Task: estimate the revPBE result for rock-salt ZrC.
Answer: average DOS within approximately ±0.4 eV of the Fermi level 0.156 states/eV per atom

Q: What does SCAN give for Bi substituting for Te in PtTe2 (P-3m1) (1 in 18)?
A: The average DOS within approximately ±0.4 eV of the Fermi level is 0.340 states/eV per atom.

Task: estimate the WC result for NiO (I4/mmm) (with +2.4% equibiaxial strain applied parallel to (001)) (remark: not the ground state).
Answer: average DOS within approximately ±0.4 eV of the Fermi level 1.083 states/eV per atom and maximum atom-resolved spin moment 0.000 Bohr magnetons
When unstrained NiO (rock salt, Fm-3m) is measured, the ordered moment is 2 μB (for Ni).

Q: What does GGA-PBE give for Mo substituting for Ti in TiNbCN (R3m) (1 in 7)?
A: The average DOS within approximately ±0.4 eV of the Fermi level is 0.364 states/eV per atom.

Task: estimate the r²SCAN result for a substitutional manganese impurity at the niobium site in D022 NbAl₃ (I4/mmm) (doped with 20% manganese).
Answer: average DOS within approximately ±0.4 eV of the Fermi level 0.159 states/eV per atom, near-EF spin polarization -8.25 %, total magnetic moment per cell 2.224 Bohr magnetons and maximum atom-resolved spin moment 2.814 Bohr magnetons

Task: estimate the GGA-PBEsol result for Si2GeC (Cm).
Answer: average DOS within approximately ±0.4 eV of the Fermi level 0.149 states/eV per atom and E_mix (ref. SiGe and SiC, both P63mc) 401.1 meV atom⁻¹

Q: What does GGA-PBEsol give for a substitutional nitrogen impurity at the carbon site (next to 6 Nb) in Nb₂TiC₃ (P-3m1) (doped with 16.7% nitrogen)?
A: The average DOS within approximately ±0.4 eV of the Fermi level is 0.372 states/eV per atom.

Q: What does vdW-DF-C09 give for a substitutional iodine impurity at the selenium site in Pt₂S₂SeTe (Pm) (1 out of 4)?
A: The average DOS within approximately ±0.4 eV of the Fermi level is 0.321 states/eV per atom.

Task: estimate the WC result for neutral niobium on the titanium site in TiNb₂Mo₄ (Cm) (28-atom simulation cell).
Answer: average DOS within approximately ±0.4 eV of the Fermi level 0.787 states/eV per atom

Q: What does DFT-LDA give for In₃GaSe₂S₄ (P1) (remark: doubtful)?
A: The average DOS within approximately ±0.4 eV of the Fermi level is 0.020 states/eV per atom.

Task: estimate the r2SCAN+SOC result for Pb₃Si₂C (I-4m2).
Answer: average DOS within approximately ±0.4 eV of the Fermi level 0.185 states/eV per atom

Task: estimate the r²SCAN result for WMoN₂ (P3m1).
Answer: average DOS within approximately ±0.4 eV of the Fermi level 0.646 states/eV per atom